Simulation summary

Compound, Symmetry, Method, Result
Ba2ZnS3, Pnma, r²SCAN+rVV10, hole mass (along c) 1.0 m_e; hole mass (along a) 1.3 m_e; hole mass (along b) 3.3 m_e
defect chalcopyrite mercury thiogallate, I-4, r2SCAN, hole mass (in the ab plane) 1.4 m_e; hole mass (along c) 1.1 m_e
MgSrSi, Pnma, r2SCAN, hole mass (along a) 0.35 m_e; hole mass (along b) 0.42 m_e; hole mass (along c) 0.55 m_e
AlSiP, R3m, r2SCAN, hole mass (in the ab plane) 0.42 m_e; hole mass (along c) 1.8 m_e
Fe2Cs2P3O8F7, Aea2, r²SCAN+U, hole mass (along b) 3.7 m_e
Cs2Ni2PdS4, Fmmm, r²SCAN+rVV10, hole mass (along a) 2.8 m_e; hole mass (along b) 4.0 m_e; hole mass (along c) 34 m_e
AuAgK2H6, I4/mmm, r2SCAN, hole mass (in the ab plane) 0.24 m_e; hole mass (along c) 0.69 m_e
CdCsHSe2, Cmme, r²SCAN+rVV10, hole mass (along b) 0.71 m_e; hole mass (along c) 1.1 m_e; hole mass (along a) 2.2 m_e
InScRb2Te4, I-42m, r²SCAN+rVV10, hole mass (in the ab plane) 1.2 m_e; hole mass (along c) 2.9 m_e
Mo2PbCaO8, P-3m1, r2SCAN, hole mass (in the ab plane) 4.1 m_e; hole mass (along c) 1.0 m_e
C24H18CuN2O8, P-1, r²SCAN+rVV10, hole mass (at 6° from a) 8.7 m_e; hole mass (at 7° from the normal to the ac plane) 18 m_e
melilite-type ZnBa2Ge2O7, -, r2SCAN, hole mass (in the ab plane) 5.0 m_e; hole mass (along c) 3.3 m_e
ZrCoTlSe3, P2_1/m, r²SCAN+rVV10, hole mass (along b) 1.2 m_e; hole mass (at 15° from the normal to the ab plane) 6.6 m_e; hole mass (at 15° from a) 16 m_e
Ni(NO3)2, Pmn21, r²SCAN+U, hole mass (along a) 1.5 m_e; hole mass (along c) 21 m_e
MoCrSr2O6, C2/m, r²SCAN+U, hole mass (along b) 1.1 m_e; hole mass (along c) 1.2 m_e
Nb2Sb2S7, Imm2, r²SCAN+rVV10, hole mass (along a) 1.6 m_e; hole mass (along b) 5.8 m_e; hole mass (along c) 9.2 m_e
Li3IrF7, Cm, r2SCAN, hole mass (along b) 18 m_e; hole mass (at 6° from [10−1]) 22 m_e; hole mass (at 18° from [101]) 42 m_e
C21H19P, P1, r²SCAN+rVV10, hole mass (at 3° from a) 1.3 m_e; hole mass (at 7° from the normal to the ab plane) 5.8 m_e; hole mass (at 7° from the normal to the ac plane) 29 m_e
SnF2 (stannous fluoride), P4_2/mnm, r2SCAN, hole mass (in the ab plane) 1.2 m_e; hole mass (along c) 1.6 m_e
Ca4O(PO4)2 (tetracalcium phosphate), P2_1, r2SCAN, hole mass (along a) 9.6 m_e
TlAgCeCl6, P-31c, r²SCAN+rVV10, hole mass (in the ab plane) 2.3 m_e; hole mass (along c) 2.1 m_e
Tl2K3CsCl6, C2/m, r²SCAN+rVV10, hole mass (at 24° from [10−1]) 2.0 m_e; hole mass (at 18° from [101]) 5.4 m_e; hole mass (along b) 6.1 m_e
TaCsB2O6, Pmn2_1, r2SCAN, hole mass (along c) 1.7 m_e; hole mass (along a) 2.8 m_e; hole mass (along b) 4.8 m_e
Mn2RbCs2Cl7, I4/mmm, r²SCAN+U+rVV10, hole mass (in the ab plane) 7.9 m_e; hole mass (along c) 6.0 m_e
NH4HF2, Pmna, r²SCAN+rVV10, hole mass (along c) 8.6 m_e; hole mass (along a) 9.7 m_e; hole mass (along b) 12 m_e
Ga2CaBa2P4, C2/m, r²SCAN+rVV10, hole mass (at 8° from c) 0.51 m_e; hole mass (along b) 0.53 m_e; hole mass (at 8° from the normal to the bc plane) 3.1 m_e
C16H14O2, P21212, r²SCAN+rVV10, hole mass (along b) 4.5 m_e; hole mass (along c) 6.8 m_e; hole mass (along a) 15 m_e
Ga2LiRbCl8, R-3, r²SCAN+rVV10, hole mass (in the ab plane) 9.1 m_e; hole mass (along c) 14 m_e
C14H12N2O4, P-1, r²SCAN+rVV10, hole mass (at 3° from [011]) 4.3 m_e; hole mass (at 12° from the normal to the bc plane) 6.2 m_e; hole mass (at 6° from [11−1]) 16 m_e
PuAgYS4, Imma, r²SCAN+rVV10, hole mass (along b) 0.81 m_e; hole mass (along c) 3.7 m_e; hole mass (along a) 7.5 m_e
AlGaSrS4, P4/nbm, r2SCAN, hole mass (in the ab plane) 0.90 m_e; hole mass (along c) 1.4 m_e
V2O3(SeO4)2, C2/c, r2SCAN, hole mass (along b) 3.0 m_e; hole mass (at 4° from a) 3.6 m_e; hole mass (at 4° from the normal to the ab plane) 29 m_e